Calculated properties

- sapphire (aluminum(III) oxide), H_i-C_O pair, charge 0, spin 1/2, about C1 symmetry, nucleus: Al with 5 O at 1.84 to 2.03 Å, 1 C at 1.97 Å and 1 H at 2.11 Å, 1.97 Å from the atom with the most spin: r2SCAN on HSE06 geometries ²⁷Al C_Q -8.59 MHz, ∫(ρ↑ − ρ↓) dV over the atom's Voronoi cell 0.031 electrons
- wurtzite GaN with Gd on 16.7% of the cation sites, (0001) film at -1% biaxial strain, one quasi-random Ga40Gd8N48 cell, uniform polarization reversal through the layered hexagonal structure: r2SCAN+rVV10 (remark: not checked against measurements) switching barrier E_b 501.8 meV per formula unit, energy offset of the reversed-polarization state from the starting state, without dopant migration 5.5 meV per formula unit
- thermal ALD of RuSi on Ru/Si-terminated CsCl-type RuSi(110) from Ru(tmm)(CO)3, then SiCl4, then H2, doses: 10 Pa for 2 s then 100 Pa for 10 s then 100 Pa for 10 s, with 5 s purges, tmm: trimethylenemethane: a mean-field microkinetic model on r2SCAN+rVV10//rev-vdW-DF2 (worse than guessing on published processes) (remark: this model missed its lab check; the model has no sink for the precursor's carbon, so any that stays limits growth; some by-products' volatility is assumed; no growth of RuSi, with solid SiO2 favoured; that may be false, as this functional puts deposition too far uphill; not yet steady) net Ru growth per cycle at 100 °C 0.00 atoms/nm², net Si growth per cycle at 100 °C 0.00 atoms/nm², net Ru growth per cycle at 200 °C 0.0088 atoms/nm², net Si growth per cycle at 200 °C 0.013 atoms/nm²
- As in place of one Ta atom 3.3 Å below the Si-terminated TaSi2(10-12) surface: RPBE on rescaled rev-vdW-DF2 geometries (remark: the same calculation in rev-vdW-DF2 missed its lab check on pure metals; metastable, as a structure with a displaced host atom lies lower) substitution energy of As for Ta (As referenced to gas-phase AsH3 minus 3/2 H2, Ta to solid Ta) 3.58 eV
- interstitially dissolved F in the subsurface region of Al3Sc(111) terminated by Al and Sc, 1.1 × 10¹⁴ F atoms/cm², most stable position down to a depth of 2.15 Å: rev-vdW-DF2 (remark: this method missed its lab check on pure metals) fluorine incorporation energy for μ_F = E(HF) − ½ E(H2) (gas-phase references, negative if exothermic) 0.04 eV, energy relative to adsorbed F 1.84 eV
- an isolated pair of neutral N and Co atoms, lowest electronic state found, spin-unrestricted: scalar-relativistic r2SCAN expectation value of the S² operator with the atoms 0.4 Å apart 2.06, expectation value of the S² operator with the atoms 0.45 Å apart 2.41, expectation value of the S² operator with the atoms 0.5 Å apart 2.00, expectation value of the S² operator with the atoms 0.6 Å apart 2.00, expectation value of the S² operator with the atoms 0.7 Å apart 2.00, expectation value of the S² operator with the atoms 0.8 Å apart 2.00
- glassy HfOF2, reaction Hf(CH3)* + 3 F* → Hf vacancy + HfF3(CH3)(g) at a top Hf atom (originally bonded to 6 F), 1.39 nm² surface cell: RPBE//r2SCAN+rVV10 (remark: not checked against measurements; one site of one small amorphous model) E_des of the etch product 0.57 eV
- 4H-carborundum, Hg_Si, at the h site of Si, total magnetic moment 1 μ_B for q = -1 and 0 μ_B for q = -2: HISS + one-dimensional multiphonon theory with HSE06 coupling (remark: from an extrapolated curve; other routes probably dominate; such values missed their lab check badly, and real capture can be far faster) hole trapping cross-section at 300 K, direct multiphonon mechanism, trap charge -2 before capture 4.8e-22 cm²
- gas-phase dissociative ionization e⁻ + MoCp(CO) → MoCp⁺ + CO + 2 e⁻: r2SCAN-D4//ωB97X-D3(BJ) (remark: not checked against measurements; a ground state's spin is unsure) thermochemical threshold E_th(0 K) 8.32 eV
- Bi solute at the Σ5(310)[001] STGB in fcc Au, substituted for Au where the boundary is most open, one solute atom per 0.54 nm² of grain boundary: DFT (r2SCAN) (remark: this method missed its lab check) E_seg relative to a substitutional site in bulk Au (negative if bound) -0.90 eV
- three-layer WSe2/MoSe2/WSe2 van der Waals heterostructure in the AbA CaC AcA configuration (listed from the bottom up), atomic planes listed from the bottom, A/B/C for anions, layers strained to share one in-plane unit cell: r2SCAN+rVV10 (remark: not checked against measurements) interlayer charge transfer (electrons moving from layer 1 up to layer 2) -0.47 ×10¹² cm⁻², interlayer charge transfer (electrons moving from layer 2 up to layer 3) -0.95 ×10¹² cm⁻²
- (101)-oriented α-cristobalite SiO2 with surface concentrations of 2.4 × 10¹⁴ OSi(CH3)3/cm² and 2.4 × 10¹⁴ OH/cm², surface C atom (bonded to 3 H, and to O of the adsorbate; 1.5 Å below the adsorbate-free surface's top heavy atom) beside reacted atomic O (turned into CH3O (with CH3 from the slab, on Si)), surface concentration Γ = 0.61 nm⁻²: r2SCAN+rVV10 (remark: one of several forms of this termination; other products may be lower) C-H bond distance 1.09 Å, C–O(ads) bond length 1.43 Å
- a-In–Ga–Zn–O with cation ratio In:Ga:Zn = 2:1:1, In atom (neighbours O at 2.04, 2.13, 2.22, 2.25 and 2.34 Å; nearest metal Zn at 3.11 Å; 4.52 Å from the defect) at an O vacancy (charge +1; the missing O was bonded to 2 In and 2 Zn; nearest metals Zn at 1.8 Å, Zn at 1.9 Å, In at 2.0 Å, In at 2.4 Å and Ga at 3.7 Å): LAK on r2SCAN geometries (remark: a learned potential made the glass; it may ionize in a larger cell; this form is never the stable one in HSE06) s-projected atomic spin population (PAW sphere) 0.010 electrons, l = 1 projected spin population in the atom's PAW augmentation sphere 0.005 electrons, atomic d spin population ρ_d within the PAW radius 0.001 electrons
- monoclinic AlCu(100) in C2/m, outer planes as cut: Al/Cu/AlCu/Cu at depths of 0.0/0.1/1.2/2.3 Å, axes: 12.1 × 4.1 × 6.9 Å: RPBE//rev-vdW-DF2 (remark: not checked against measurements) surface formation energy 1.1 J/m²
- bare Ru(0001), reaction RuO4 → RuO3* + O* at a full inhibitor layer of methanethiol (bound by MeSH → CH3S* + ½ H2; 6.3 per nm²), less one molecule per cell,, 1.57 nm² cell, gas at 10 Pa: transition-state theory on r2SCAN+rVV10 (remark: not checked against measurements; from a constrained structure, not a true saddle; the inhibitors move aside, over an unknown barrier; with estimated vibrations) log10 of the net turnover frequency in s⁻¹ at 150 °C, neglecting competing reactions 4.3, log10 of the net turnover frequency in s⁻¹ at 250 °C, neglecting competing reactions 4.3, log10 of the net turnover frequency in s⁻¹ at 350 °C, neglecting competing reactions 4.2
- F_O defect in a-In-Ga-Zn-O with a cation ratio of In:Ga:Zn = 3:1:2, at an O site originally bonded to Zn at 1.94 Å, Ga at 1.95 Å, Zn at 2.06 Å, In at 2.24 Å, Fermi level at the conduction band minimum, against ½F2 and ½O2: HSE06 (relaxed in HSE06) (remark: a learned potential made the glass; not checked against measurements; one site in one model; may include the glass's own relaxation; includes a lasting rearrangement of the glass) ΔE_f (charge -1) 2.21 eV
- wurtzite GaN co-doped with Li (12.5% of cation sites) and Zr (25% of cation sites), fully relaxed, single Ga30Zr12Li6N48 SQS: DFT (LDA) (remark: not checked against measurements) unit-cell edge length a 3.305 Å, cell length c 5.048 Å
- α-gallium mononitride, Ti_i, charge +3, spin 1/2, about Cs symmetry, nucleus: N with 1 Ti at 1.83 Å and 3 Ga at 1.98 to 2.05 Å, 1.83 Å from the atom with the most spin: r2SCAN on HSE06 geometries quadrupolar coupling constant C_Q for nitrogen-14 -1.87 MHz, ∫(ρ↑ − ρ↓) dV over the atom's Voronoi cell -0.031 electrons
- atomic P adsorbed on Al-terminated θ-CuAl2(001): rev-vdW-DF2 nearest surface Al distance from adsorbate P 2.34 Å
- amorphous HfO2 with 6.7 OH per nm², reaction [C6H6N]* + Hf(MeCp)2Me(OMe) → Me* + [C6H6N]Hf(MeCp)2(OMe) (Hf(MeCp)2Me(OMe) = methoxo(methyl)bis(methylcyclopentadienyl)hafnium) at a full inhibitor layer of aniline (bound by aniline + OH* → C6H6N* + H2O; 4.2 per nm²), 1.19 nm² cell, gas at 10 Pa: transition-state theory on ωB97M-V//r2SCAN+rVV10 (remark: not checked against measurements; one patch of a glass that a learned potential made; with estimated vibrations) Arrhenius activation energy for desorption of the gaseous product at 250 °C 1.05 eV, common logarithm of k_des in s⁻¹ for the volatile product at 250 °C 10.2
- O vacancy with added NH near the interface of amorphous Al2O3 on amorphous InGaZn4O7, 0.2 Å deep in a-Al2O3, measured from interface 1: hybrid DFT (HSE06) (remark: one site in one model; one charge is only metastable; the passivant doesn't stay bonded at the defect; this method missed its lab check) 0/-1 trap level above the valence band edge of amorphous InGaZn4O7 5.44 eV, 0/-2 trap level above the valence band edge of amorphous InGaZn4O7 3.76 eV
- cubic gallium monoarsenide in F-43m, Si_As at the Ga core of the 90° Shockley partial dislocation, Burgers vector 1/6⟨112⟩, line along ⟨110⟩, glide plane (111), core structure: glide set, with the double-period reconstruction, one defect per 16.0 Å of line: DFT (r2SCAN) (remark: this method missed its lab check in Si; includes the potential of a charged line, which depends on the cell) binding energy to the dislocation (positive = attractive) at a Fermi level 0.21 eV above the VBM 0.57 eV, binding energy to the dislocation (positive = attractive) at a Fermi level 0.82 eV above the VBM 0.01 eV
- wurtzite Al0.75Sc0.25N with La on 8.33% of the cation sites, (0001) film at +3% biaxial strain, one quasi-random Al32Sc12La4N48 cell: DFT (r2SCAN) (remark: the same calculation in r2SCAN+rVV10 missed its lab check) thickness-extensional coupling factor squared, k_t² 25.3 %
- AlH3(NMe3) adsorbed on bare CoSi2(111), ending in a Si-Co-Si trilayer, coverage 0.91 per nm², reacted: split into AlC3H11N (on Co and Si) and H (on Co), 1 Al-H bond opened: rev-vdW-DF2 (remark: not checked against measurements; other products may be lower) adsorption energy of the reacted state relative to the gas-phase molecule (negative if exothermic) -2.41 eV
- beta-Si3N4 in P63/m, Mg on Si's site, neutral, 2 unpaired electrons: hybrid DFT (HSE06) (remark: its small supercell probably lowers the symmetry; the force constants are rough) smallest eigenvalue of the on-site force-constant matrix of Mg 12.1 eV/Å², middle eigenvalue of the on-site force-constant matrix of Mg 17.3 eV/Å², on-site force constant of Mg along the stiffest direction 23.3 eV/Å²
- C in Fd-3m, interstitial C next to interstitial C, charge +1, spin 1/2, about C2h symmetry, nucleus: C with 3 C at 1.33 to 1.35 Å, part of the defect and with the most spin, mean of 2 alike: hybrid DFT (HSE06) A(¹³C) principal value (smallest in magnitude) -15.2 MHz, ¹³C hyperfine tensor eigenvalue with the second-largest absolute value -19.5 MHz, largest-magnitude principal value of the ¹³C hyperfine tensor 91.7 MHz, core spin-polarisation contribution to the ¹³C Fermi contact term -41.5 MHz
- gas-phase ion-pair formation e⁻ + GeMe(vinyl) → Ge(vinyl)⁺ + CH3⁻ + e⁻: PBE0-D3(BJ)//ωB97X-D3(BJ) (remark: not checked against measurements) thermochemical threshold E_th(0 K) 9.64 eV
- Si-O hydrolysis aided by H2NCH2CH2NH2 (aqueous, SiO2 modeled as the cluster Si(OH)3-OSi(OH)3), extra explicit waters: 3, etchant: 1 M, mechanism: associative: LC-ωPBE-D3(BJ)/SMD//B3LYP-D4 (remark: this method missed its lab check) Gibbs free energy of association of the separated reactants into the reactant complex at 25 °C -4.5 kJ/mol, G(TS1) − G(separated reactants) for Si–O bond formation with H transfer at 25 °C 38.3 kJ/mol, Gibbs free energy of the intermediate (adduct) relative to the separated reactants at 25 °C 23.0 kJ/mol, ΔG of TS2 vs. separated reactants (Si–O cleavage, 25 °C) 41.0 kJ/mol, Gibbs free energy of the product complex relative to the separated reactants at 25 °C -1.1 kJ/mol
- CH3CN(ads) on CoAl(110) with Al/Co termination: rev-vdW-DF2 (remark: this method missed its lab check) energy of adsorption (negative = exothermic) -2.17 eV, ΔE_form with CH4, NH3 and H2 gases as the energy reference 1.24 eV
- H12Si108 model of a-Si:H with 10% H, reaction Si-Si + H2 → Si-H + H-Si of one molecule with one Si-Si bond, at one 2.43 Å bond picked for a low product, with the attacked Si bonded to 4 Si, and the leaving Si to 4 Si at angles of 62°, 91° and 119° to the bond, at the transition state: r2SCAN+rVV10 (remark: a learned potential made the glass; the highest of 2 saddles; a higher saddle may lie on the way) imaginary frequency (rest of the glass fixed) 269 cm^-1, attacked silicon to leaving silicon distance 3.60 Å, Si–H attack distance (target atom to the attacking atom of the molecule) 1.84 Å, distance between the attacking H of the molecule and the transferred H 0.83 Å, Si(leaving)–H(transferred) distance 2.62 Å
- Rh in Fm-3m, Sb on Rh's site at the 1/2⟨110⟩ 60° dislocation, Burgers vector 1/2⟨110⟩, line along ⟨110⟩, glide plane (111), one defect per 8.0 Å of line: DFT-PBEsol nearest-neighbor distance of Sb at the dislocation core 2.62 Å, Löwdin charge on Sb at the dislocation core 0.12 e, distance r from the core center, most stable site 3.0 Å, excess Voronoi volume of its most stable site in the clean dislocation core 7.3 %
- a-In–Ga–Zn–O with cation ratio In:Ga:Zn = 1:1:2, O atom (bonded to 2 Ga and 1 Zn at 1.82 to 2.03 Å), undefected host, quenched structure no. 5: r2SCAN with semicore states (remark: such values missed their lab check; a learned potential made the glass) oxygen-17 quadrupolar coupling C_Q 5.32 MHz